First-principles data

LiBiF₄ (lithium bismuth fluoride) in I4₁/a, #88, (001)-oriented surface, 5.6 Å thick | GGA-PBEsol | ionization energy: 7.70 eV
Ru₂IrRhCo₅Pt in Cm, #8 | MACE-MPA-0 (machine-learned potential) | shear modulus (Hill average): 130.9 GPa | Young's modulus (Hill average): 333.1 GPa | highest zone-centre vibration of the computed cell: 221.5 cm⁻¹ | energy of mixing from Ru2Ir2Co5Pt and Ru2Rh2Co5Pt in the C2/m structure: -0.025 meV/atom | Poisson's ratio (Hill average): 0.272 | longitudinal speed of sound in a polycrystal: 5.752 km/s
ε-tantalum mononitride in P-62m, #189 | HSE06 | density of states within about 0.4 eV of the Fermi level: 0.072 states/eV per atom
Ti₃Mo₃Ge₂Si in P31m, #157, neutral Ge vacancy defect, 27-atom host supercell | r²SCAN (remark: doubtful: the result may have an error that comes from the set-up or the analysis) | mean outward shift of the defect site's first shell of neighbours: 0.016 Å
Y₄ScSb₅ (yttrium scandium antimonide) in I4/m, #87, (100)-oriented surface, 19.1 Å thick | BEEF-vdW | work function: 4.35 eV
Bi3Te2S in P-3m1, Zn substituting for Bi (next to 3 S), 1 in 18 | PET-OMAD-S (machine-learned potential) (remark: doubtful: it includes the strain energy of another functional's geometry) | substitution energy: 0.02 eV
Fe2CoPtB2 in Fmm2 | HSEsol | density of states within about 0.4 eV of the Fermi level: 0.299 states/eV per atom | spin polarisation near the Fermi level: -40.27 % | largest spin moment on one atom: 2.835 μB
MgCu₄P₂ (magnesium copper phosphide) in P4₂/mnm, #136 | vdW-DF-C09 | calculated band gap: 0.00 eV
W₂Al₅ intermetallic in P4/mbm, #127, neutral antisite Al on the W sublattice, supercell size: 42 atoms, chemical potential limit: W-rich | r²SCAN (remark: doubtful) | formation energy: 0.21 eV
ZrCoSi (zirconium cobalt silicide) in Pnma, #62, Ti at the Zr position, 1 of 8 replaced | HSE12s | density of states within about 0.4 eV of the Fermi level: 0.441 states/eV per atom
V₁₂Al₃Ge (vanadium aluminum germanide) in Pmmm, #47, neutral antisite vanadium on the Al sublattice (site 2 of 2), 32-atom host supercell | GGA-PBEsol | density of states within about 0.4 eV of the Fermi level: 1.267 states/eV per atom
TiIrRhIn intermetallic in I-4m2, #119, Sn at the In position, 1 of 8 replaced | HSE06 | substitution energy: -0.25 eV
vanadium trichloride in P-31m, #162, atomically thin sheet, layer count 1 | r²SCAN | largest spin moment on one atom: 1.817 μB
Zr₂Co₂Sn intermetallic in P4/mbm, #127, (100)-oriented surface, 3.5 Å thick | HSEsol | work function: 3.49 eV
Ca₃FeN₃ (calcium iron nitride) in Cmcm, #63, (001)-oriented surface, 5.0 Å thick | PBEsol+DMFT | largest lasting moment of a d shell in the paramagnet: 2.753 μB | largest instantaneous moment of a d shell: 3.028 μB
Zr₄RhGa intermetallic in I422, #97, neutral O interstitial, pure-element reservoirs, 24-atom supercell | SevenNet-0 (machine-learned potential) | formation energy: -2.83 eV
VMo3 in Immm, (010) surface, 8.7 Å film | LDA | work function: 5.09 eV
ZrTiCSe in P63mc, neutral Ti interstitial, 32-atom cell | LDA | density of states within about 0.4 eV of the Fermi level: 0.411 states/eV per atom
Sc3RhGaAl2Sn2 in Amm2, (010) surface, 17.9 Å film | SG4 | density of states within about 0.2 eV of the Fermi level: 0.413 states/eV per atom
Pd5Au4Bi in P4/mmm, (110) surface, 4.7 Å film | r²SCAN | density of states within about 0.2 eV of the Fermi level: 0.594 states/eV per atom
Ni₉Ga₂As (nickel gallium arsenide) in P4/mmm, #123, neutral antisite Ni on the Ga sublattice, 48-atom host supercell | r²SCAN | mean outward shift of the defect site's first shell of neighbours: -0.022 Å | largest shift of a host atom: 0.026 Å
Ni₅Ga₂Sb (nickel gallium antimonide) in I4/mmm, #139 | SevenNet-0 (machine-learned potential) | elastic constant C44: 45.83 GPa | Poisson's ratio (Hill average): 0.396 | longitudinal speed of sound in a polycrystal: 4.846 km/s | transverse speed of sound in a polycrystal: 2.012 km/s | elastic Debye temperature: 290.1 K
Sc₈Se₆Te₃S₃ in P2/m, #10 | HSE06+D3 | density: 4.271 g/cm³ | mean distance to the nearest neighbour: 2.632 Å | lattice constant a: 6.727 Å | lattice constant b: 3.882 Å | lattice constant c: 19.65 Å | β of the conventional cell: 96.05 °
MgYPdAu intermetallic in F-43m, #216 | GGA-PBEsol | elastic constant C44: 20.15 GPa | Poisson's ratio (Hill average): 0.400 | longitudinal speed of sound in a polycrystal: 3.725 km/s | transverse speed of sound in a polycrystal: 1.523 km/s | elastic Debye temperature: 191.5 K
MnAgIn₂Se₄ (manganese silver indium selenide) in I-42m, #121, P at the Se position, 1 of 16 replaced | HSE06 | net spin moment of the cell: 19.17 μB | largest spin moment on one atom: 4.463 μB
Cs₃ReO₅ (cesium rhenium oxide) in Cmcm, #63, N at the O position (site 3 of 3), 1 of 20 replaced | r²SCAN | net spin moment of the cell: 1 μB | largest spin moment on one atom: 0.681 μB
HfTaVC₂ (hafnium tantalum vanadium carbide) in R3m, #160, (11-20)-oriented surface, 4.7 Å thick | r²SCAN | density of states within about 0.2 eV of the Fermi level: 0.537 states/eV per atom
TaWCr₄ intermetallic in F-43m, #216, neutral Cr vacancy defect, 24-atom host supercell | r2SCAN+rVV10 | density of states within about 0.4 eV of the Fermi level: 0.971 states/eV per atom
Sc₃In₃AlN₇ (scandium indium aluminum nitride) in R3m, #160, Y at the Sc position (site 1 of 3), 1 of 9 replaced | HSE06 (remark: doubtful: it includes the strain energy of another functional's geometry) | substitution energy: 0.93 eV
Ni5Pd3Au6Al2 in C2 | EAM (force field) | shear modulus (Hill average): 40.03 GPa | Young's modulus (Hill average): 109.9 GPa | highest zone-centre vibration of the computed cell: 280.4 cm⁻¹ | energy of mixing from Pd4Au3Al and Ni4Au3Al in the I4/mmm structure: 6.967 meV/atom | Poisson's ratio (Hill average): 0.372 | longitudinal speed of sound in a polycrystal: 3.901 km/s
Mg₂Pd₃Sb (magnesium palladium antimonide) in P-3m1, #164 | vdW-DF3-opt1 | calculated band gap: 0.00 eV
In₅S₇ (indium sulfide) in C2/m, #12 | r²SCAN | volume: 22.8 Å³ per atom